DFT results

Compound  Case  Method  Remark  Quadrupole coupling C_Q of ¹⁷O [MHz]
non-crystalline In–Ga–Zn oxide with [In]:[Ga]:[Zn] = 2:1:3  O atom (bonded to 4 Zn; 2.80 Å from the defect) at an O vacancy (charge 0; the missing O was bonded to 1 In and 2 Zn; nearest metals Zn at 1.2 Å, In at 1.8 Å, Zn at 2.5 Å, Zn at 3.3 Å and Zn at 3.3 Å)  HSE06 on r²SCAN geometries  such values missed their lab check; a learned potential made the glass  1.47
amorphous In-Zn-O with In:Zn = 2:1  O atom (bonded to 4 In at 2.06 to 2.30 Å), pristine, quenched model 7  HSE06 on r²SCAN geometries  such values missed their lab check; a learned potential made the glass  1.88